Calculated properties

optB88-vdW//r2SCAN+rVV10 predicts that the reaction HfCp(NMe2)3 → C11H22HfN3* + H* (by C-H scission; HfCp(NMe2)3 = (cyclopentadienyl)tris(dimethylamido)hafnium) at a full inhibitor layer of benzaldehyde (bound by benzaldehyde → C7H5O* + ½ H2; 2.5 per nm²) on bare Ru(0001) (1.57 nm² cell) (remark: not checked against measurements; a product has no bond to the surface, and might desorb) has a reaction energy before product desorption, relative to the separated reactants of -0.26 eV.
rev-vdW-DF2 gives SiH$_2$Br(ads) → SiH$_2$(ads) + Br(ads) on Si-terminated NbSi$_2$(10$\bar{1}$2) (remark: not checked against measurements) a reaction energy with each species adsorbed separately of -0.60 eV.
RPBE//rev-vdW-DF2 gives the reaction of adsorbed ScI$_3$ with adsorbed Al to form adsorbed ScI$_2$ and adsorbed AlI on Al/Sc-terminated Al$_3$Sc(111) (remark: this method puts whole depositions too far uphill) a reaction energy with each species adsorbed separately of 0.51 eV.
rev-vdW-DF2 gives Mo(CO)3* → Mo(CO)2* + CO* on Mo(110) (remark: this method puts whole depositions too far uphill) a reaction energy with each species adsorbed separately of 0.35 eV.
r2SCAN+rVV10 gives the reaction O-H* + Ru(EtCp)2 → O-Ru(EtCp)* + EtCpH (Ru(EtCp)2 = bis(ethylcyclopentadienyl)ruthenium) at a full inhibitor layer of acetylacetone (enol) (bound by Hacac + OH* → C5H7O2* + H2O; 3.3 per nm²), less one molecule per cell, on non-crystalline HfO$_2$ with 6.7 surface OH groups per square nanometer (slab cell with a surface area of 1.19 nm²) (remark: not checked against measurements; one patch of a glass that a learned potential made) a reaction energy before product desorption, relative to the separated reactants of 1.64 eV.
RPBE//rev-vdW-DF2 predicts that the reaction SiFI2* → SiFI* + I* on Si-terminated tetragonal WSi2(112) (remark: not checked against measurements; the surface itself rearranges) has a reaction energy with each species adsorbed separately of -0.48 eV.
r2SCAN+rVV10 gives the reaction O-H* + MoO2Br2 → O-MoOBr2(OH)* on non-crystalline Al$_2$O$_3$ with 7.2 surface OH groups per square nanometer (slab cell with a surface area of 1.11 nm²) (remark: not checked against measurements; one patch of a glass that a learned potential made; the slab has a lower form) a reaction energy before product desorption, relative to the separated reactants of -1.03 eV.
RPBE//rev-vdW-DF2 predicts that the reaction Cu(hfac)2* → Cu(CF3C(O)CC(CF3)O)(hfac)* + H* on Cu(111) (hfac: hexafluoroacetylacetonate) (remark: this method puts whole depositions too far uphill) has a reaction energy with each species adsorbed separately of 0.94 eV.
optB88-vdW//r2SCAN+rVV10 predicts that the reaction HfCl4 → HfCl3* + Cl* at a full inhibitor layer of acetylacetone (enol) (bound by Hacac → C5H7O2* + ½ H2; 2.4 per nm²), less one molecule per cell, on clean (111) facet of Pt (slab cell with a surface area of 1.67 nm²) (remark: not checked against measurements) has a reaction energy before product desorption, relative to the separated reactants of -1.41 eV.
RPBE//rev-vdW-DF2 gives the surface reaction NH$_3$* + Cl* → NH$_2$* + HCl* on the Al-terminated RuAl(100) surface (remark: not checked against measurements) a reaction energy with each species adsorbed separately of 1.47 eV.
r2SCAN+rVV10//rev-vdW-DF2 gives SiH$_3$OH(ads) → SiH$_2$OH(ads) + H(ads) on Si-terminated Mo$_3$Si(110) (remark: not checked against measurements) a reaction energy with each species adsorbed separately of 0.13 eV.
optB88-vdW//r2SCAN+rVV10 predicts that the reaction Ru(EtCp)(NC4H4) → Ru(EtCp)* + NC4H4* (Ru(EtCp)(NC4H4) = (ethylcyclopentadienyl)(pyrrolyl)ruthenium) on clean (110) facet of W (slab cell with a surface area of 1.13 nm²) (remark: not checked against measurements) has a reaction energy with the products still adsorbed and the surface annealed, referenced to the separated reactants of -4.54 eV.
RPBE//rev-vdW-DF2 gives the fragmentation of adsorbed CHCHCHCC into CHCHCH and C2 adspecies on Si-terminated CoSi$_2$(111) (remark: not checked against measurements) a reaction energy with each species adsorbed separately of 0.58 eV.
HSE06-D3(BJ)//r2SCAN+rVV10 predicts that the reaction [C2H3O2]* + Ru(tmm)(CO)3 → [C2H3O2]Ru(tmm)(CO)2* + CO (Ru(tmm)(CO)3 = tricarbonyl(trimethylenemethane)ruthenium) at a full inhibitor layer of acetic acid (bound by AcOH + OH* → C2H3O2* + H2O; 4.5 per nm²), less one molecule per cell, on hydroxylated monoclinic ZrO$_2$($\bar{1}$11) facet bearing 4.5 bridging OH groups per square nanometer (slab cell with a surface area of 1.33 nm²) (remark: not checked against measurements) has a reaction energy before product desorption, relative to the separated reactants of 0.31 eV and a ΔE, separated reactants → separated products of 0.89 eV.
rev-vdW-DF2 gives BN_ads → B_ads + N_ads on Al$_3$Ti(110), Al-terminated (remark: not checked against measurements; the surface itself rearranges) a reaction energy with each species adsorbed separately of 0.74 eV.
optB88-vdW//rev-vdW-DF2 predicts that the reaction C2H5* → CH3CH* + H* on Si-terminated Mo5Si3(110) (remark: not checked against measurements) has a reaction energy with each species adsorbed separately of -0.06 eV.
RPBE//rev-vdW-DF2 predicts that the reaction Ti(NH3)I3* → Ti(NH2)I3* + H* on N/Ti-terminated TiN(100) (remark: this method puts whole depositions too far uphill) has a reaction energy with each species adsorbed separately of -0.47 eV.
r2SCAN+rVV10 predicts that the etch step (*CH2)SiF2(CH3) + HF(g) + NH3(g) → *CH3 + NH3(g) + SiF3(CH3)(g) (HF breaking the last Si-C back bond, with NH3 as the proton's relay) on (101)-oriented α-cristobalite SiO$_2$ with 4.9 single surface silanol groups per square nanometer (1.63 nm² slab model) (remark: not checked against measurements) has an E(separated products) − E(separated reactants) of -1.19 eV, a final-state energy relative to the separated reactants (products still adsorbed) of -2.18 eV and a total desorption energy of the two gaseous products of 0.99 eV.
RPBE//r2SCAN+rVV10 predicts that the reaction BH3(g) + H* → BH2* + H2(g) (exchange with a surface group; the two bonds swap partners) at a surface Si atom on fully strained Si$_{0.75}$Ge$_{0.25}$(001)-(2×1) on the Si lattice, H-covered, in-plane strain −1.0% (lateral cell area of 2.36 nm²) (remark: not checked against measurements; one random arrangement of the alloy; other bonds change too) has an energy of reaction between isolated reactants and isolated products of 0.03 eV.
r2SCAN+rVV10 predicts that the reaction CH3* + H* → CH4(g) (recombinative desorption) at the two atoms of one dimer (Ge-CH3 and Ge-H) on otherwise bare Ge(001)-(2×1) (lateral cell area of 2.56 nm²) (remark: not checked against measurements) has a ΔE to the non-interacting products (reaction energy) of 0.89 eV, an energy of reaction to the adsorbed products (desorption not included) of 0.91 eV and a ΔE$_{des}$ of the gaseous product of -0.01 eV.
r2SCAN+rVV10//rev-vdW-DF2 gives dissociation of adsorbed AlH(N(CH$_3$)$_3$) into adsorbed AlH and adsorbed N(CH$_3$)$_3$ on Al/Co-terminated CoAl(110) (remark: this method puts whole depositions too far uphill; the slab's lower magnetic state isn't used) a reaction energy with each species adsorbed separately of 0.81 eV.
ωB97M-V//r2SCAN+rVV10 gives the reaction O-H* + HfCp2Cl2 → O-Hf(C5H5)Cl2* + CpH (HfCp2Cl2 = dichlorobis(cyclopentadienyl)hafnium) on non-crystalline Ta$_2$O$_5$ with 4.7 surface OH groups per square nanometer (slab cell with a surface area of 1.27 nm²) (remark: not checked against measurements; one patch of a glass that a learned potential made; the slab has a lower form) a reaction energy before product desorption, relative to the separated reactants of -1.40 eV, a ΔE, separated reactants → separated products of -0.76 eV and a gaseous product desorption energy of 0.64 eV.
rev-vdW-DF2 predicts that the reaction SiICH3* → CH3* + SiI* on Si-terminated PtSi(011) (axes b < a < c) (remark: not checked against measurements) has a reaction energy with each species adsorbed separately of -0.49 eV.
r2SCAN+rVV10//rev-vdW-DF2 predicts that ring-opening reaction of cyclo[CCCHCHCH]* to adsorbed CCHCHCHC over Rh(211) (remark: not checked against measurements; the slab's lower magnetic state isn't used) has a reaction energy with each species adsorbed separately of -1.07 eV.
optB88-vdW//rev-vdW-DF2 gives the reaction SiClI* → SiCl* + I* on Si-terminated tetragonal MoSi2(112) (remark: not checked against measurements; the surface itself rearranges) a reaction energy with each species adsorbed separately of -0.19 eV.
optB88-vdW//rev-vdW-DF2 gives CH$_3$C(CH)NH(a) → CH$_3$C(CH)N(a) + H(a) on NiAl(110)-Al/Ni (remark: not checked against measurements) a reaction energy with each species adsorbed separately of 0.24 eV.
HSE06-D3(BJ)//r2SCAN+rVV10 gives the reaction O-[C3H9Si]* + Hf(NMe2)4 → O-Hf(NMe2)3* + [C3H9Si]NMe2 (Hf(NMe2)4 = tetrakis(dimethylamido)hafnium) at a full inhibitor layer of (dimethylamino)trimethylsilane (bound by SiMe3(NMe2) + H* → SiC3H9* + C2H7N; 3.4 per nm²) on non-crystalline InGaZnO$_4$ with 6.9 surface OH groups per square nanometer (slab cell with a surface area of 1.16 nm²) (remark: not checked against measurements; one patch of a glass that a learned potential made; the slab has a lower form) a reaction energy before product desorption, relative to the separated reactants of 1.70 eV and a ΔE, separated reactants → separated products of 0.32 eV.
r2SCAN+rVV10 gives the reaction O-H* + Hf(NMe2)4 → O-Hf(NMe2)3* + HNMe2 (Hf(NMe2)4 = tetrakis(dimethylamido)hafnium) at a full inhibitor layer of acetic acid (bound by AcOH + OH* → C2H3O2* + H2O; 3.4 per nm²), less one molecule per cell, on amorphous WO$_3$ with an OH density of 4.1 nm⁻², as a model of native W oxide (slab cell with a surface area of 1.46 nm²) (remark: not checked against measurements; its electronic state is in doubt; may be too low, as electrons probably enter the slab's coarsely sampled conduction band; one patch of a glass that a learned potential made) a ΔE, separated reactants → separated products of -1.43 eV.
optB88-vdW//rev-vdW-DF2 predicts that SiH$_2$I* → SiHI* + H* on the Ni/Si-terminated NiSi(010) surface (lattice parameters b < a < c) (remark: not checked against measurements) has a reaction energy with each species adsorbed separately of -0.63 eV.
r2SCAN+rVV10 predicts that the reaction Si-C + H2 → Si-H + H-C of one molecule with one Si-C bond in amorphous SiOCN network in which 11% of the atoms are hydrogen (simulation cell Si$_{40}$O$_{40}$N$_{18}$C$_{10}$H$_{14}$) (at one 1.93 Å bond picked as typical, with the attacked Si bonded to 1 O, 1 N and 2 C, and the leaving C to 4 Si at angles of 102°, 107° and 113° to the bond) (remark: this method missed its lab check on reaction energies; the glass is a bond-switching model) has a reaction energy ΔE referenced to the isolated molecule and the bare glass, negative if favorable of 1.15 eV.
RPBE//rev-vdW-DF2 predicts that the dissociation of adsorbed SiCl$_2$OCH(CH$_3$)$_2$ into adsorbed CH$_3$CH(CH$_3$)O and SiCl$_2$ on Si-terminated C49 TiSi$_2$(021) (lattice parameters a < c < b) (remark: not checked against measurements) has a reaction energy with each species adsorbed separately of -0.37 eV.
PBE0-D3(BJ) on r2SCAN+rVV10 geometries gives the reaction Si-O + HCl → Si-Cl + H-O of one molecule with one Si-O bond in non-crystalline SiO$_2$ with 1 mol of OH per 6 mol of Si (simulation cell Si$_{36}$O$_{75}$H$_6$) (min. found across such bonds) (remark: the same calculation in r2SCAN+rVV10 missed its lab check on reaction energies; the glass is a bond-switching model) a reaction energy ΔE referenced to the isolated molecule and the bare glass, negative if favorable of -0.21 eV.